HSE06@PBE run on InGaAl2N4 (P3m1), -1% biaxial strain in the (11-20) plane finished: calculated band gap = 2.09 eV
DFT-PBE run on monoclinic HfO₂ (P2₁/c), ε_biax = +2% in the (001) plane finished: calculated band gap = 4.02 eV [expt.: unstrained HfO2 (monoclinic, P21/c): band gap = 5.8 eV]
HSE06@PBE run on LaYGa2O6 (R32), at 10 GPa finished: calculated band gap = 5.73 eV
PBE0@PBE run on beta-N₄Si₃, initialized in the P63 phase finished: calculated band gap = 6.42 eV [expt.: N4Si3 (amorphous): band gap = 5.0 eV (298 K)]